{"formula": "Zr2B", "sg": "P-3m1", "xc": "DFT-PBEsol", "average volume per atom [A^3/atom]": 16.4}
{"formula": "K6AuTlSe3", "sg": "P63mc", "xc": "r²SCAN+rVV10", "average volume per atom [A^3/atom]": 33.4}